First-principles data

| Crystal | Symmetry | Method | Average Fermi velocity [10⁵ m/s] | Hill-averaged shear modulus GH [GPa] | VRH Young's modulus [GPa] | Stiffness matrix element C11 [GPa] | Stiffness matrix element C12 [GPa] | Stiffness matrix element C44 [GPa] |
|---|---|---|---|---|---|---|---|---|
| cubic CaIn | Pm-3m | DFT-PBEsol | 8.669 | 22.98 | 57.45 | 51.35 | 31.74 | 40.17 |